Simulation summary

A Zn atom (neighbours O at 1.93, 1.94 and 1.96 Å; H at 1.70 Å; nearest metal In at 2.96 Å; 1.7 Å from the defect) at interstitial H (charge -1; as H on metal; nearest metals Zn at 1.7 Å, In at 1.9 Å, Zn at 2.5 Å, Ga at 2.9 Å and In at 3.2 Å) in a-InGaZnO (In:Ga:Zn = 5:1:3) was studied in DFT-r2SCAN (remark: not checked against measurements; a learned potential made the glass; usually not the lowest form at this charge; without the cell's charged background, about 0.2 eV higher per unit of positive charge; with the core hole its sign may differ), where its initial-state Zn 1s binding-energy shift (relative to its element's mean in the defect-free film) equals 0.46 eV and its initial-state Zn 1s binding-energy shift (relative to the same atom without the defect) equals -0.01 eV.
substitutional Ge_(1−x)Zn_x (Fd-3m, x = 3.12%, [Zn] = 1.4×10²¹ cm⁻³) (non-SOC calculation, ordered array of neutral impurities, host at its undoped r2SCAN lattice constants, conduction band edge defined at L) was studied in HSE06 on r2SCAN geometries (remark: this method missed its lab check), where its rise of the absorption edge (undoped host with as many holes in rigid bands) equals 1.288 eV, its optical effective mass (undoped host with as many holes in rigid bands) equals 0.357 m_e and its unscreened plasma energy (undoped host with as many holes in rigid bands) equals 3.25 eV.
Within r2SCAN+rVV10, the reaction Ti-O + CH3OH → Ti-OCH3 + H-O of one molecule with one Ti-O bond in TiO2 (amorphous) (before reaction, molecule adjacent to a single bond of length 2.08 Å selected for low TS energy, target Ti bound to 5 O, departing O bound to 2 Ti with a bond angle of 143°) (remark: a learned potential made the glass) is found to have a distance from the attacked Ti to the leaving O of 2.11 Å, a distance from the attacked Ti to the molecule's O of 2.36 Å, a distance from the molecule's O to the transferred H of 0.97 Å and a distance from the leaving O to the transferred H of 2.08 Å.
Within rev-vdW-DF2, CHOH adsorbed on Ru(10-15) precovered with 1.2 dmbd per nm² (1.69 nm² cell, dmbd: 2,3-dimethylbutadiene) (remark: this method missed its lab check on clean surfaces; the clean surface's cell may differ in width) is found to have a change in adsorption energy from the clean surface (positive if weaker) of -0.11 eV.
Within rev-vdW-DF2, a SiHCH3 surface species on tetragonal MoSi2(110) with Mo and Si in the outermost layer (remark: this method missed its lab check) is found to have a formation energy (against CH4(g), SiH4(g) and H2(g)) of -0.93 eV.
Within dielectric-dependent range-separated hybrid r2SCAN, Si_Mo–V_S complex in free-standing monolayer 2H-MoS2 (remark: such values missed their lab check) is found to have a transition level above valence band (+1/0) of 0.57 eV, a transition level below conduction band (+1/0) of 2.19 eV, a transition level relative to the vacuum level (+1/0) of -6.09 eV, a transition level above valence band (0/-1) of 1.82 eV, a transition level below conduction band (0/-1) of 0.94 eV and a transition level relative to the vacuum level (0/-1) of -4.84 eV.
Within PBE0-D3(BJ)//ωB97X-D3(BJ), the gas-phase dissociative ionization e⁻ + TeMe(OSiMe3) → Te(OSiMe3) + CH3⁺ + 2 e⁻ (remark: not checked against measurements) is found to have a thermochemical threshold energy at 0 K of 12.21 eV.
The etch step (*Si)(*SiH)2SiH + Br2(g) → (*Si)(*SiH)2SiBr + HBr(g) (Br2 replacing H) on (110) surface of silicon with every outermost atom terminated by a single hydrogen atom (in-plane cell area of 1.25 nm²) was studied in r2SCAN+rVV10 (remark: its k-points omit Γ, so the gap may be too wide), where its highest occupied level of the slab (before the step, relative to vacuum) equals -5.31 eV, its lowest unoccupied level of the slab (before the step, relative to vacuum) equals -3.23 eV, its highest occupied level of the slab (after the step, with any gaseous product gone, relative to vacuum) equals -5.47 eV and its lowest unoccupied level of the slab (after the step, with any gaseous product gone, relative to vacuum) equals -3.39 eV.
CO adsorbed on Ru/Si-terminated CsCl-type RuSi(110) precovered with 8.2 SiCl per nm² (0.97 nm² cell) was studied in r2SCAN+rVV10//rev-vdW-DF2 (remark: the same calculation in rev-vdW-DF2 missed its lab check on clean surfaces; the layer rearranges into a lower form than its reference; the search may have missed a lower arrangement of the layer; the layer is metastable), where its adsorption energy (negative if bound) equals -0.99 eV and its change in adsorption energy from the clean surface (positive if weaker) equals 0.89 eV.
An O atom (bonded to 3 In and 1 Zn; 2.71 Å from the defect) at an O vacancy holding one H (charge -1; as H on metal; the missing O was bonded to 2 In and 2 Zn; nearest metals Zn at 1.5 Å, In at 1.7 Å, Zn at 2.1 Å, In at 2.5 Å and In at 3.5 Å) in amorphous In-Ga-Zn oxide (In:Ga:Zn = 2:1:3) was studied in DFT-r2SCAN (remark: such values missed their lab check; a learned potential made the glass; it may ionize in a larger cell; metals trap two of the electrons, and in HSE06 such forms are almost never as stable as charge +1), where its quadrupole coupling C_Q of ¹⁷O equals -0.45 MHz and its field-gradient asymmetry η equals 0.75.
An In atom (bonded to 6 O; 3.38 Å from the defect) at an O vacancy (charge +2; the missing O was bonded to 3 Ga; nearest metals Ga at 1.6 Å, Ga at 2.3 Å, Ga at 3.0 Å, Ga at 3.2 Å and Ga at 3.3 Å) in a-InGaZnO (In:Ga:Zn = 1:4:1) was studied in HSE06 on r2SCAN geometries (remark: such values missed their lab check, which had only other elements; a learned potential made the glass; includes a lasting rearrangement of the glass), where its quadrupole coupling C_Q of ¹¹⁵In equals 203 MHz.
The Ru interstitial (Ru(i)) in α-Al2O3 (R-3c) (charge +3, spin 1/2, about C1 symmetry, nucleus: Al with 6 O at 1.85 to 1.99 Å, 3.37 Å from the atom with the most spin, the higher in isotropic coupling's size of 2 such) was studied in DFT-HSE06, where its net spin on the atom (in its Voronoi cell) equals 0.004 electrons, its net s spin on the atom (in its PAW sphere) equals 0.001 electrons, its net p spin on the atom (in its PAW sphere) equals 0.002 electrons and its net d spin on the atom (in its PAW sphere) equals 0.001 electrons.
The B–vacancy complex (B(C)–Va(C)) in zinc-blende SiC (3C polytype, charge 0, spin 1/2, about Cs symmetry, nucleus: C with 4 Si at 1.86 to 1.90 Å, 4.83 Å from the atom with the most spin, mean of 2 alike) was studied in DD-PBE0 on HSE06 geometries, where its isotropic ¹³C hyperfine coupling a equals 19.4 MHz, its axial ¹³C hyperfine coupling b (A∥ = a + 2b) equals 3.44 MHz and its net spin on the atom (in its Voronoi cell) equals 0.034 electrons.
C on O's site next to La on Hf's site in HfO2 (Pca21) (in its lowest form at each charge) was studied in DFT-r2SCAN (remark: not checked against measurements), where its relaxation volume (charge 0) equals 17.2 Å³.
the aqueous oxidation of the Si-H bond of Si(GeH3)3-H (a cluster model of SiGe) by ClO⁻ (3 further explicit waters, etchant at 1 mol/L, multistep oxidation) was studied in PBE0-D3(BJ)/SMD//B3LYP-D4 (remark: this method missed its lab check; only the oxidant's O transfer was searched, and its Cl transfer may be much faster), where its Gibbs energy barrier at 25 °C (largest rise from the reactants or any minimum reached first) equals 79.1 kJ/mol and its log10 of the Eyring rate per bond in s⁻¹ (25 °C, 1 mol/L of etchant) equals -1.1.
Within r2SCAN+rVV10, the reaction As-Se + NH3 → As-NH2 + H-Se of one molecule with one As-Se bond in As2Se3 (amorphous) (at one typical 2.5 Å bond of the attacked AsSe3 unit, leaving Se shared by 2 As with a bond angle of 88°, product-state values) (remark: a learned potential made the glass; the attacked bond doesn't fully break) is found to have a distance from the attacked As to the leaving Se of 2.89 Å, a distance from the attacked As to the molecule's N of 1.84 Å, a distance from the molecule's N to the transferred H of 2.89 Å and a distance from the leaving Se to the transferred H of 1.50 Å.
A Ga atom (bonded to 5 O; to 4 O without the defect; 3.60 Å from the defect) at an O vacancy holding two H (charge 0; as two H on metals; the missing O was bonded to 2 Ga and 1 Zn; nearest metals Ga at 1.7 Å, Zn at 2.6 Å, Ga at 2.6 Å, Ga at 3.1 Å and Ga at 3.1 Å) in a-InGaZnO (In:Ga:Zn = 1:2:1) was studied in DFT-r2SCAN (remark: not checked against measurements; a learned potential made the glass; includes a lasting rearrangement of the glass; with the core hole its sign may differ), where its initial-state Ga 1s binding-energy shift (relative to its element's mean in the defect-free film) equals 0.04 eV and its initial-state Ga 1s binding-energy shift (relative to the same atom without the defect) equals -0.27 eV.
Within rev-vdW-DF2, the band of the Si-O stretch of O bonded to Hf and Si (mixed with the bend of OH bonded to Si; motion of the slab's own bonds; the lower in wavenumber of 2 such; 2 modes per cell) at the reacting site after the step O-H* + O-Hf(NEtMe)3* → (O)2Hf(NEtMe)2* + HNEtMe (earlier: Hf(NEtMe)4 binds at O-H and loses NEtMe as HNEtMe) on amorphous SiO2 with 4.1 OH/nm² (simulation cell of 1.5 nm²) (remark: not checked against measurements; one small patch, and a learned potential made the glass; the product may have lower forms) is found to have an infrared intensity (per cell, field normal to the surface) of 10 km/mol.
Within DFT-HSE06, W on Hf's site next to interstitial H in HfZrO4 (Pc) (net spin 1 μB at charge 0 and 2 μB at charge -1, in a metastable form at charge 0) (remark: the host also self-traps holes; such values missed their lab check) is found to have an emission width at 0 K (hole capture at charge -1) of 0.53 eV.
Interstitial N in B-Nb2O5 (C2/c) was studied in DFT-r2SCAN (remark: the spin is unsure; a lower state may be missing; the guest may have taken a host atom's site), where its unpaired electrons (charge +5) equals 0.0.
The Sn–W complex (Sn(In)–W(In)) in monoclinic InGaZnO4 (P2/m) (ordered cation sublattice, on the In site of 6 O neighbours (2.19 Å mean bond length) and the In site of 6 O neighbours (2.19 Å mean bond length), net spin 1 μB at +3, 2 μB at +2, in a metastable state at +2) was studied in DFT-r2SCAN (remark: the pair isn't bound at some charges; such barriers missed their lab check, and real ones can be far lower), where its classical capture barrier from the configuration-coordinate curves (hole capture at charge +2) equals 0.13 eV.
Within r2SCAN+rVV10//rev-vdW-DF2, the decomposition of Ni(CH2CHCH2)2* to Ni(CH2CHCH2)* + CH2CHCH2* on Si-terminated NiSi2(111) with an overlayer of 15.6 Si atoms nm⁻² (A = 1.15 nm²) (remark: the same calculation in rev-vdW-DF2 missed its lab check on clean surfaces' barriers) is found to have an activation barrier from the adsorbed reactant of 0.10 eV, an energy of the transition state relative to the gas-phase reactant of -1.95 eV and an energy of the transition state less that on the clean surface, both relative to the gas of 1.08 eV.
Within r2SCAN ΔSCF on HSE06 geometries, an As atom (bonded to 2 Ga at 2.40 to 2.42 Å and 1 Al at 2.68 Å; 0.0 Å from the defect's centre; 0.7 Å into the GaAs from the interface) at an As dangling bond (backed by two Ga and one Al) (charge -1; 0.7 Å into the GaAs from the interface) in a stack of Al2O3-covered, arsenic-terminated GaAs(001) (remark: atoms' shifts narrowly missed their lab check; one small model of the interface) is found to have a core-level As 3d binding-energy shift (relative to the mean line inside the GaAs without the defect) of -1.08 eV.
Al(hfac) adsorbed on Al/Cu-terminated η2-CuAl(001) (axes b < c < a) (hfac: hexafluoroacetylacetonate) was studied in rev-vdW-DF2, where its net Bader charge on the adsorbate equals -1.45 e, its work function change on adsorption (one adsorbate per 1.48 nm²) equals 0.40 eV and its highest harmonic wavenumber of the adsorbate equals 3105 cm-1.
An O atom (bonded to 1 In and 3 Zn; 3.08 Å from the defect) at an O vacancy (charge +2; the missing O was bonded to 2 In and 2 Zn; nearest metals Zn at 2.1 Å, In at 2.2 Å, In at 2.3 Å, Zn at 2.4 Å and Zn at 3.2 Å) in amorphous In-Ga-Zn oxide (In:Ga:Zn = 5:1:6) was studied in DFT-r2SCAN (remark: not checked against measurements; a learned potential made the glass; without the cell's charged background, about 0.2 eV higher per unit of positive charge; with the core hole its sign may differ), where its initial-state O 1s binding-energy shift (relative to its element's mean in the defect-free film) equals 0.38 eV and its initial-state O 1s binding-energy shift (relative to the same atom without the defect) equals 0.29 eV.
A Ba dopant on an In site (Ba(In)) in bixbyite In2O3 (Ia-3) (-1 charge state, on the S6 indium site) was studied in DFT-PBEsol (remark: rough, as an atom is too loosely held to be harmonic), where its on-site force constant of Ba (softest direction) equals 4.6 eV/Å², its on-site force constant of Ba (intermediate direction) equals 13.5 eV/Å² and its on-site force constant of Ba (stiffest direction) equals 13.5 eV/Å².
Within r2SCAN on HSE06 geometries, antisite N on the B sublattice (N(B)) in hexagonal BN (at the measured lattice, charge -1, spin 1/2, about Cs symmetry, nucleus: N with 2 B at 1.38 Å, 2.19 Å from the atom with the most spin) (remark: a lower, rearranged state exists) is found to have a net spin on the atom (in its Voronoi cell) of 0.182 electrons.
adsorbed AlCl3 → adsorbed AlCl2 + adsorbed Cl on Al/Ni-terminated NiAl(110) bearing 3.0 Me-amd ligands per nm² (1.64 nm² cell, Me-amd: N,N'-dimethylacetamidinate) was studied in harmonic transition-state theory on optB88-vdW//rev-vdW-DF2 (remark: the same calculation in rev-vdW-DF2 missed its lab check on clean surfaces' barriers; any barrier to entering the layer is left out; may be too fast, as any rise to the separated fragments isn't counted), where its log10 of the reaction probability per collision from the gas (300 °C, if the layer doesn't block it) equals 0.0.
Within HSE06 on r2SCAN geometries, an O atom (bonded to 1 Ga and 2 Zn at 1.88 to 1.95 Å) in a-GaZnO (Ga:Zn = 1:5) (undefected host, quenched structure no. 5) (remark: such values missed their lab check; a learned potential made the glass) is found to have a quadrupole coupling C_Q of ¹⁷O of 4.79 MHz.
the aqueous cleavage of the Si-N bond of Si(CH3)2(NH2)-NHSiH3 (a cluster model of SiCN) by HO2⁻ (keeping its O-O bond) (3 further explicit waters, etchant at 1 mol/L, associative path) was studied in PBE0-D3(BJ)/SMD//B3LYP-D4 (remark: this method missed its lab check), where its Gibbs energy of the reactant complex relative to the separated reactants (25 °C) equals 8.2 kJ/mol, its Gibbs energy of the first transition state relative to the separated reactants (Si-O forms, 25 °C) equals 66.3 kJ/mol, its Gibbs energy of the intermediate relative to the separated reactants (adduct, 25 °C) equals 54.7 kJ/mol, its Gibbs energy of the second transition state relative to the separated reactants (Si-N breaks and H transfer, 25 °C) equals 76.0 kJ/mol and its Gibbs energy of the product complex relative to the separated reactants (25 °C) equals -0.5 kJ/mol.
the gas-phase ligand exchange HfH3F + SiH4 → HfH4 + SiH3F was studied in PBE0-D3(BJ)//ωB97X-D3(BJ) (remark: not checked against measurements), where its reaction enthalpy at 298 K equals 133.1 kJ/mol.
Within RPBE on r2SCAN+rVV10 geometries, one Ca atom on a free-standing 1H-MoSe2 sheet with an isolated Mo vacancy (remark: not checked against measurements; a trap on the path costs more to leave; leaving the opening costs more) is found to have a barrier to pass through the sheet from where it lands of 0.37 eV.